DFT results

With HSE03+SOC, we obtain for Ta₂W₂Mo in C2/m a density of states within about 0.2 eV of the Fermi level of 0.457 states/eV per atom.